Computed values

Formula; Symmetry; System; Method; Remark; Result
trigonal CoGa6Ni2; No. 164; Li at the Ni position, 1/8 substitution; r2SCAN+rVV10; -; density of states within about 0.4 eV of the Fermi level 0.482 states/eV per atom
triclinic Al2AsIn2Sb3(010); No. 1; slab thickness = 8.8 Å; HSE12s; -; calculated smallest direct gap 1.744 eV
AlB2-type B2Ti; -; Ga at the Ti position, 1/8 substitution; MACE-MPA-0 (machine-learned potential); -; substitution energy 5.6 eV
Sc3CoIn2; P4/mmm; (110) surface, 4.5 Å film; HSE06 hybrid DFT; -; "density of states within about 0.2 eV of the Fermi level 0.415 states/eV per atom; spin polarisation near the Fermi level -39.33 %; largest spin moment on one atom 1.795 μB"
Pt3Ni4; R3m; (11-20) surface, 4.0 Å film; r2SCAN meta-GGA; -; net magnetic moment 0.8 μB/atom
Ca2Al2Se5; P-3m1; Ge substituting for Al, 1 in 8; HSE06+D3(BJ); doubtful; "net spin moment of the cell 0.500 μB; largest spin moment on one atom 0.096 μB"
tetragonal GeMn2Pt; No. 123; -; r2SCAN meta-GGA; -; "lattice constant a 3.938 Å; lattice constant c 3.852 Å"
tetragonal InSb3Sn2; No. 139; Se at the Sb position (next to 1 In and 5 Sn), 1/15 substitution; DFT (PBEsol); -; substitution energy -0.7 eV
orthorhombic MoP3TaW; No. 25; neutral Ta-site vacancy (site 1 of 2), simulation box of 48 atoms; r2SCAN meta-GGA; -; density of states within about 0.4 eV of the Fermi level 0.350 states/eV per atom
Ag2SO3; P21/c; (001) surface, 14.1 Å film; PET-OMAD-S (machine-learned potential); -; surface energy 0.3 J/m2
1T-Te2Ti; -; -; r2SCAN+D3(BJ); -; density of states within about 0.4 eV of the Fermi level 0.458 states/eV per atom
tetragonal Hf2InNb2; No. 139; Zn at the In position, 1/5 substitution; HSE06 hybrid DFT; -; density of states within about 0.4 eV of the Fermi level 0.722 states/eV per atom